DFT results

- PbSi3CGe3 (R3m, rhombohedral), on the lattice of SnSi3CGe3: DFT-r2SCAN average distance from each atom to its closest neighbor 2.180 Å, average Pb-site bond length (4 nearest neighbors) 2.526 Å
- Zr2CN (P4/mmm), +3% biaxial strain in the (100) plane: DFT-r2SCAN minimum optical phonon frequency ω_min at the Γ point (imaginary modes negative) 194.1 cm^-1